Computed values

the reaction SiH3CH3* → CH3* + SiH3* on Ni/Si-terminated NiSi(111) precovered with 1.7 CH2CHCH2 per nm², 1.16 nm² cell / rev-vdW-DF2 (remark: not checked against measurements) / ΔE_rxn (species adsorbed separately) -1.18 eV
CH2CHCH adsorbed on Si-terminated IrSi(011) (axes b < a < c) carrying 15.3 preadsorbed Si per nm², lateral cell area: 1.57 nm² / RPBE//rev-vdW-DF2 (remark: the same calculation in rev-vdW-DF2 missed its lab check on clean surfaces; the surface itself rearranges; an adsorbed state may be short-lived; the layer is metastable) / ΔE_form (ref. CH4(g) and H2(g)) 3.11 eV / change in adsorption energy relative to the clean surface (positive = weaker binding) -0.29 eV
rutile GeO2, osmium dopant on a germanium site, charge +2, atom: Ge with 6 O at 1.83 to 1.98 Å, 3.5 Å from the defect / r2SCAN ΔSCF (remark: such values missed their lab check) / Ge 2p XPS chemical shift relative to the defect-free host 0.67 eV / initial-state contribution to the Ge 2p core-level shift relative to the perfect crystal 0.73 eV / ΔEB(Ge 2p) due to final-state effects (vs. the pristine host) -0.06 eV
β-Si3N4, complex of a carbon dopant on a nitrogen site and a boron dopant on a silicon site, N site surrounded by 3 Si atoms averaging 1.73 Å away, m_tot(q = 0) = 0 μB, m_tot(q = -1) = 1 μB / DD-r2SCAN (remark: such values missed their lab check) / 0 K emission peak width (FWHM) for capture of a CBM electron by the 0 charge state 1.08 eV
the aqueous cleavage of the Si-O bond of SiF-O at a bridgehead of the cage Si(OSiH2O)3SiH (a cluster model of SiO2) by H3PO4, 3 further explicit waters, etchant at 1 mol/L, associative path / PBE0-D3(BJ)/SMD//B3LYP-D4 (remark: this method missed its lab check) / ΔG‡ at 25 °C (maximum rise in G from the reactants or any prior minimum) 61.3 kJ mol⁻¹ / common logarithm of the transition-state theory (TST) rate per bond per second in 1 molar etchant at 25 °C 2.1
short-circuited TiN(111)/Hf0.5Zr0.5O2(001)/TiN(111) capacitor with a polar Pca2_1 film and Ti-terminated electrodes, 8 cation planes thick, ordered alloy, rock-salt TiN strained to fit the film, abrupt single-domain model, polarization counted from cubic fluorite, polarized from bottom to top, with one O vacancy between cation planes 2 and 3 from the bottom, on a site that is threefold in the bulk, one per 79 Å², neutral cell / PBEsol on r2SCAN+rVV10 geometries (remark: not checked against measurements; the film became distorted at an interface) / vacancy creation energy referred to O2 at 0 K, with no correction 6.30 eV
densified vitreous SiO2, reaction Si-O + HCl → Si-Cl + H-O of one molecule with one Si-O bond, single typical site, bond length 1.62 Å, target Si coordination: 4 O, leaving O coordination: 2 Si, bond angle at O: 139°, molecule alongside but not yet reacted / r2SCAN+rVV10 (remark: the glass is a bond-switching model) / attacked-Si Bader charge 3.27 e / Bader charge on the leaving O atom -1.64 e / q_Bader(Cl of the molecule) -0.35 e / AIM charge on the hydrogen atom being transferred 0.36 e
a-InGaZnO4 (low density, 4.75 g/cc), Zn atom (neighbours O at 1.85, 1.95 and 2.01 Å; nearest metal In at 2.99 Å; 2.25 Å from the defect) at an O vacancy with one H 3.1 Å away (charge 0; as H on metal; the missing O was bonded to 1 In, 1 Ga and 1 Zn; the metals nearest to the vacant site are In at 1.7 Å, Zn at 2.2 Å, Zn at 3.2 Å, In at 3.4 Å and Ga at 3.4 Å) / r²SCAN (remark: not checked against measurements; a learned potential made the glass; the isotropic part lacks core polarization; this form is never the stable one in HSE06) / ⁶⁷Zn isotropic hyperfine parameter A_iso 9.9 MHz / ⁶⁷Zn hyperfine tensor eigenvalue closest to zero 8.0 MHz / intermediate-magnitude ⁶⁷Zn A-tensor principal component 9.1 MHz / principal value of A(⁶⁷Zn) with the largest magnitude 12.4 MHz
HfSiO4 [I41/amd], P on Si's site next to a vacancy of O, charge +1, atom: Hf with 7 O at 2.04 to 2.25 Å, 2.2 Å from the defect / r2SCAN ΔSCF (remark: such values missed their lab check, which had only other elements; the frozen core may make Hf's shifts 10 to 20% too large) / Hf 4f XPS chemical shift relative to the defect-free host 0.47 eV / initial-state contribution to the Hf 4f core-level shift relative to the perfect crystal 0.59 eV / ΔEB(Hf 4f) due to final-state effects (vs. the pristine host) -0.12 eV
substitutional Cl on the O site in amorphous In-Zn-O (In:Zn = 1:5), in place of an O atom that was bonded to two Zn (2.00, 2.11 Å) and two In (2.15, 2.21 Å) / HSE06 (remark: a learned potential made the glass; not checked against measurements; one site in one model; may include the glass's own relaxation) / Fermi level, counted upwards from the conduction band minimum, at which the ion takes two electrons and parts into a neutral O vacancy and a distant ion (charge +1) 0.56 eV
hydroxylated rutile SnO2(110) with 4.7 terminal and 4.7 bridging OH per nm², Si atom (in Cl5Si2; bonded to 3 Cl and Si) of the adsorbed product of the step O-H* + Si2Cl6 → O-Si(SiCl3)Cl2* + HCl (SiCl3 = trichlorosilyl), adsorbed at a surface density of 0.78 × 10¹⁴ per cm² / r2SCAN on r2SCAN+rVV10 geometries (remark: the product may have lower forms) / Si Bader charge (ground state) 2.05 e / Bader charge of Si with the core hole (hole charge included) 1.36 e / adsorbate Bader electron gain in the core-hole state (overstates charge transfer) 0.10
layered hexagonal (held flat) AlN with Mg on 12.5% of the cation sites and Zr on 12.5% of the cation sites, with the dopants filling adjacent basal planes in turn, relaxed lattice, Al36Mg6Zr6N48 simulation cell / r2SCAN+rVV10 / average effective coordination number of N 4.7 / average bond distance of N to its bonded neighbors 2.000 angstrom
a 2-atom Mg cluster on bare AlN(10-10), lowest form found, unreacted with the surface / r2SCAN+rVV10 (remark: this method missed its lab check; the program warned about an electronic state) / −E_form per atom of the adsorbed cluster, relative to isolated adatoms (positive = stable) 0.10 eV / dissociation energy for loss of one atom as an isolated adatom 0.20 eV / E_f/atom, referenced to the bulk metal 0.18 eV / average binding energy per atom of the supported cluster, free-atom reference (positive = bound) 1.63 eV
MgZnSe2 [P-4m2], interstitial Si, an ordered alloy / DD-RSH-CAM (remark: a lower state may be missing; the guest may have taken a host atom's site; this method missed its lab check) / transition level ε(+4/+2) measured from the VBM 1.23 eV / transition level ε(+4/+2) measured down from the CBM 2.52 eV
polar orthorhombic ZrO2 containing Ce on 12.5% of the cation sites in a planar arrangement, adjacent cation planes normal to the a axis being filled in turn, zero external stress, Zr28Ce4O64 periodic cell, one domain, index 1 for the long axis and 3 for the polar axis, pointing along P relative to fluorite / r2SCAN+rVV10 / piezoelectric tensor component e33 at fixed internal coordinates 0.66 C/m² / ionic contribution to the piezoelectric coefficient e33 -2.79 C/m² / frozen-ion elastic constant C33 405 GPa
polar orthorhombic (Pca21) Hf0.5Zr0.5O2 with La on 6.25% of the cation sites and W on 3.12% of the cation sites, stress-free, one quasi-random Zr15Hf14La2WO64 cell, uniform polarization reversal through the tetragonal structure / r2SCAN+rVV10 / volume per cation at the transition state 34.40 Å³ / computed electronic band gap (at the transition state) 3.36 eV
a regular Si-Si bond with added Cl near the interface of SiO2 on Si0.75Ge0.25(001) strained to Si, 1.6 Å into the Si0.75Ge0.25 from interface 1 / HSE06 (remark: one site in one model; the passivant doesn't stay bonded at the defect; the defect moves or rebonds away from this site; its depth differs with its charge; this method missed its lab check) / A_iso(73Ge) of the atom with the highest spin population, q = 0 -116.2 MHz
one bromine atom introduced into the amorphous WN structure, for 50% equilibrium filling of the most stable site under ideal Br2 gas, averaged over the simulated samples / PBEsol on rescaled r2SCAN geometries (remark: not checked against measurements; a site's energy may be too low, if the glass itself settled; a most stable site has a host atom moved to another place, and a lower one may have been missed; the glass itself settled at a site, which makes this unsure; a learned potential made the glass) / log₁₀(p/bar) of the gas at 25 °C 18.1 / log₁₀(p/bar) of the gas at 100 °C 16.4 / log₁₀(p/bar) of the gas at 400 °C 13.2
reaction SiOCH(CH3)2* → CH3CH(CH3)O* + Si* on Si/Ti-terminated C54-TiSi2(131) (axes a < b < c) / harmonic transition-state theory on r2SCAN+rVV10//rev-vdW-DF2 (remark: the same calculation in rev-vdW-DF2 missed its lab check on barriers) / log10 of the forward rate coefficient in s⁻¹ at 200 °C 11.2 / log10 of the forward rate coefficient in s⁻¹ at 300 °C 11.5 / log10 of the forward rate coefficient in s⁻¹ at 400 °C 11.7 / log10 of the reverse rate constant in s⁻¹ at 300 °C, per site at unit coverages 7.3
mixed SH- and H-terminated Ge(100)-(2×1), one of each on every dimer, SH all on one side of the dimer row, reaction S-H* + Ti(NMe2)4 → S-Ti(NMe2)3* + HNMe2 (first ligand exchange), lateral cell area of 1.28 nm² / r2SCAN+rVV10 (remark: this method missed its lab check on barriers; no saddle was found; the barrier from the intact adsorbed state is unknown) / ΔE‡ (from the start of the path) 0.00 eV / overall barrier height, largest energy difference between any state and a later, higher one, counting desorption 0.55 eV
interstitial O near the interface of amorphous HfO2 on amorphous In2O3, 3.4 Å into the amorphous HfO2 from interface 2, bonded to 3 Hf + 1 O at charge 0, bonded to 3 Hf at charge -2 / HISS (remark: one site in one model; its depth differs with its charge; the same calculation in HSE06 missed its lab check) / 0/-2 CTL referenced to the VBM of amorphous In2O3 2.81 eV
indium zinc oxide (amorphous, 2 In per 1 Zn), O atom (bonded to 2 In and 1 Zn at 1.91 to 2.26 Å), quenched, defect-free, sample ID 4 / r2SCAN with semicore states (remark: such values missed their lab check; a learned potential made the glass) / ¹⁷O quadrupole coupling constant (C_Q) 3.57 MHz
cubic Ga7AlAs8 [F-43m], bismuth dopant on an aluminum site, ordered phase of the alloy / DD-RSH-CAM / PL FWHM (300 K, hole capture, initial charge 0) 0.22 eV
a-In–Ga–Zn–O with cation ratio In:Ga:Zn = 2:1:2, Ga atom (bonded to 4 O at 1.80 to 1.98 Å), quenched, defect-free, sample ID 6 / r2SCAN with semicore states (remark: such values missed their lab check; a learned potential made the glass) / ⁷¹Ga quadrupolar coupling constant C_Q 31.1 MHz